* SiOₓ (amorphous, x = 1.5, cell formula Si44O66), reaction Si-O + HF → Si-F + H-O of one molecule with one Si-O bond, at a typical bond of length 1.63 Å, where the Si under attack has 3 O and 1 Si neighbors and the departing O has 2 Si, at 137° to the bond: r2SCAN+rVV10 (remark: the glass is a bond-switching model) zero-point contribution to the precursor-state energy (referenced to the gas-phase molecule and pristine glass) 0.07 eV, ZPE of the transition state minus that of the free gas and the empty glass 0.06 eV, zero-point energy correction to the reaction energy (relative to the free gas and the empty glass) 0.10 eV
* otherwise H-covered Si(001)-2×1, band of the wag of GeH2 bonded to two Si (mixed with the twist of GeH2 bonded to two Si; one mode per cell) at the reacting site before the step Cl* + H* → HCl(g) (with one atom from each of two neighbouring top atoms that aren't dimerised (GeH-Cl and GeH-H); each site atom also has an outer H), 2.4 nm² cell: r2SCAN+rVV10 harmonic vibrational wavenumber ν̃ 585 1/cm, harmonic frequency of the deuterated isotopologue (D replacing H) 419 1/cm